[DD-RSH-CAM] Ca3SbCl3 in Pm-3m, no. 221: theoretical band gap E_g = 3.61 eV
[mBEEF] Pb2SnGeP4 in I-4 (remark: doubtful: it relaxed to a cell whose proportions differ from the given one's by over 8%): theoretical band gap E_g = 0.06 eV
[HSE12s] Ti3GaAl2 in Cmmm: theoretical band gap E_g = 0.00 eV
[DFT (r2SCAN)] BaPbHgO2Br2 in Cm: theoretical band gap E_g = 3.15 eV
[TASK] RbLi2YCl6 in R-3, +5.4% shear strain between [0001] and [1-100]: theoretical band gap E_g = 6.96 eV
[rMS-RPBEl] Ir2PtNi in I-4m2: theoretical band gap E_g = 0.00 eV
[hybrid DFT (HSE06)] Mo4SnPb3O16 in R3: theoretical band gap E_g = 4.43 eV
[DFT (LDA)] ZnAg in R-3m: theoretical band gap E_g = 0.00 eV [measured: ZnAg (phase not stated): band gap 0 eV (metallic, no gap)]